First-principles data

HSE06 on r2SCAN geometries run on amorphous indium zinc oxide with an atomic In:Zn ratio of 5:1, O atom (bonded to 4 In at 2.08 to 2.59 Å), pristine, quenched model 5 (remark: such values missed their lab check; a learned potential made the glass) finished: ¹⁷O quadrupolar coupling constant C_Q = 1.93 MHz
HSE06 on r2SCAN geometries run on non-crystalline In–Ga–Zn oxide with [In]:[Ga]:[Zn] = 3:1:1, O atom (bonded to 1 In and 2 Ga; 3.78 Å from the defect) at interstitial H (charge -1; as a hydroxyl; nearest metals Ga at 2.4 Å, In at 2.5 Å, In at 2.6 Å, Ga at 2.9 Å and In at 3.1 Å) (remark: such values missed their lab check; a learned potential made the glass; it may ionize in a larger cell; metals trap two of the electrons, and in HSE06 such forms are almost never as stable as charge +1; includes a lasting rearrangement of the glass) finished: ¹⁷O quadrupolar coupling constant C_Q = 5.48 MHz
DFT (r2SCAN) run on amorphous indium gallium oxide with an atomic In:Ga ratio of 1:5, O atom (bonded to 3 Ga at 1.86 to 1.91 Å), pristine, quenched model 6 (remark: such values missed their lab check; a learned potential made the glass) finished: ¹⁷O quadrupolar coupling constant C_Q = 7.21 MHz, asymmetry ηQ of the quadrupole coupling tensor = 0.34
DFT (r2SCAN) run on amorphous gallium zinc oxide with an atomic Ga:Zn ratio of 5:1, O atom (bonded to 2 Ga and 1 Zn; 3.93 Å from the defect) at interstitial H (charge -1; as a hydroxyl; nearest metals Ga at 2.5 Å, Ga at 2.8 Å, Ga at 2.8 Å, Ga at 2.8 Å and Zn at 3.2 Å) (remark: such values missed their lab check; a learned potential made the glass; metals trap two of the electrons) finished: ¹⁷O quadrupolar coupling constant C_Q = 6.30 MHz, asymmetry ηQ of the quadrupole coupling tensor = 0.24
DFT (r2SCAN) run on amorphous In-Ga-Zn oxide (In:Ga:Zn = 3:2:1), O atom (bonded to 1 In, 1 Ga and 1 Zn; 3.41 Å from the defect) at interstitial H (charge -1; as a hydroxyl; nearest metals Ga at 2.3 Å, Zn at 2.6 Å, In at 2.7 Å, Ga at 2.7 Å and Ga at 3.0 Å) (remark: such values missed their lab check; a learned potential made the glass; it may ionize in a larger cell; metals trap two of the electrons, and in HSE06 such forms are almost never as stable as charge +1) finished: ¹⁷O quadrupolar coupling constant C_Q = 4.09 MHz, asymmetry ηQ of the quadrupole coupling tensor = 0.73
DFT (r2SCAN) run on amorphous indium zinc oxide with an atomic In:Zn ratio of 2:1, O atom (bonded to 3 In at 2.04 to 2.15 Å), pristine, quenched model 3 (remark: such values missed their lab check; a learned potential made the glass) finished: ¹⁷O quadrupolar coupling constant C_Q = 2.74 MHz, asymmetry ηQ of the quadrupole coupling tensor = 0.79
HSE06 on r2SCAN geometries run on amorphous Ga-Zn oxide (Ga:Zn = 1:2), O atom (bonded to 1 Ga and 3 Zn; 3.29 Å from the defect) at an O vacancy holding one H (charge -1; as H on metal; the missing O was bonded to 2 Ga and 1 Zn; nearest metals Zn at 1.8 Å, Ga at 1.9 Å, Ga at 2.1 Å, Zn at 2.7 Å and Ga at 3.4 Å) (remark: such values missed their lab check; a learned potential made the glass; metals trap two of the electrons, and in HSE06 such forms are almost never as stable as charge +1) finished: ¹⁷O quadrupolar coupling constant C_Q = -3.10 MHz
DFT (r2SCAN) run on amorphous indium gallium oxide with an atomic In:Ga ratio of 1:2, O atom (bonded to 3 Ga; 3.90 Å from the defect) at interstitial H (charge -1; as a hydroxyl; nearest metals Ga at 2.4 Å, In at 2.7 Å, Ga at 2.8 Å, Ga at 3.1 Å and Ga at 3.2 Å) (remark: such values missed their lab check; a learned potential made the glass; metals trap two of the electrons, and in HSE06 such forms are almost never as stable as charge +1; includes a lasting rearrangement of the glass) finished: ¹⁷O quadrupolar coupling constant C_Q = 3.61 MHz, asymmetry ηQ of the quadrupole coupling tensor = 0.84
LAK on r2SCAN geometries run on non-crystalline In–Ga–Zn oxide with [In]:[Ga]:[Zn] = 2:1:2, O atom (bonded to 3 In and 1 Zn; 3.50 Å from the defect) at an O vacancy (charge 0; the missing O was bonded to 2 In and 2 Ga; nearest metals In at 1.9 Å, Ga at 2.1 Å, Ga at 2.2 Å, In at 2.4 Å and Zn at 2.9 Å) (remark: such values missed their lab check; a learned potential made the glass; it may ionize in a larger cell) finished: ¹⁷O quadrupolar coupling constant C_Q = -3.38 MHz
LAK on r2SCAN geometries run on amorphous In-Ga-Zn oxide (In:Ga:Zn = 1:2:1), O atom (bonded to 3 Ga; 3.28 Å from the defect) at interstitial H (charge -1; as a hydroxyl; nearest metals Ga at 2.4 Å, Ga at 2.4 Å, In at 2.8 Å, Ga at 2.9 Å and Ga at 3.0 Å) (remark: such values missed their lab check; a learned potential made the glass; it may ionize in a larger cell; metals trap two of the electrons, and in HSE06 such forms are almost never as stable as charge +1; includes a lasting rearrangement of the glass) finished: ¹⁷O quadrupolar coupling constant C_Q = 5.07 MHz
LAK on r2SCAN geometries run on amorphous gallium zinc oxide with an atomic Ga:Zn ratio of 1:1, O atom (bonded to 1 Ga and 3 Zn; 2.63 Å from the defect) at an O vacancy holding one H (charge +1; as H on metal; the missing O was bonded to 1 Ga and 3 Zn; nearest metals Zn at 1.9 Å, Zn at 1.9 Å, Ga at 2.0 Å, Zn at 2.4 Å and Zn at 3.7 Å) (remark: such values missed their lab check; a learned potential made the glass) finished: ¹⁷O quadrupolar coupling constant C_Q = -1.58 MHz
DFT (r2SCAN) run on amorphous In-Ga-Zn oxide (In:Ga:Zn = 2:1:3), O atom (bonded to 1 In and 3 Zn at 1.97 to 2.21 Å), defect-free, quenched sample 3 (remark: such values missed their lab check; a learned potential made the glass) finished: ¹⁷O quadrupolar coupling constant C_Q = -3.52 MHz, asymmetry ηQ of the quadrupole coupling tensor = 0.46
DFT (r2SCAN) run on amorphous gallium zinc oxide with an atomic Ga:Zn ratio of 1:5, O atom (bonded to 1 Ga and 3 Zn at 1.88 to 2.08 Å) (the lower in coupling of 2 such), pristine, quenched model 5 (remark: such values missed their lab check; a learned potential made the glass) finished: ¹⁷O quadrupolar coupling constant C_Q = -2.40 MHz, asymmetry ηQ of the quadrupole coupling tensor = 0.27
DFT (r2SCAN) run on amorphous indium zinc oxide with an atomic In:Zn ratio of 1:5, O atom (bonded to 4 Zn at 1.95 to 2.07 Å), pristine, quenched model 6 (remark: such values missed their lab check; a learned potential made the glass) finished: ¹⁷O quadrupolar coupling constant C_Q = -4.28 MHz, asymmetry ηQ of the quadrupole coupling tensor = 0.29
HSE06 on r2SCAN geometries run on amorphous gallium zinc oxide with an atomic Ga:Zn ratio of 2:1, O atom (bonded to 2 Ga and 2 Zn; to 2 Ga and 1 Zn without the defect; 3.01 Å from the defect) at an O vacancy (charge 0; the missing O was bonded to 2 Ga and 1 Zn; nearest metals Ga at 1.6 Å, Zn at 1.8 Å, Ga at 2.3 Å, Ga at 2.5 Å and Zn at 3.4 Å) (remark: such values missed their lab check; a learned potential made the glass) finished: ¹⁷O quadrupolar coupling constant C_Q = -2.71 MHz
DFT (r2SCAN) run on amorphous In-Zn oxide (In:Zn = 1:1), O atom (bonded to 3 In and 1 Zn; 2.76 Å from the defect) at an O vacancy (charge +2; the missing O was bonded to 2 In and 2 Zn; nearest metals In at 2.2 Å, Zn at 2.3 Å, Zn at 2.5 Å, In at 2.7 Å and Zn at 2.9 Å) (remark: such values missed their lab check; a learned potential made the glass; includes a lasting rearrangement of the glass) finished: ¹⁷O quadrupolar coupling constant C_Q = -4.02 MHz, asymmetry ηQ of the quadrupole coupling tensor = 0.40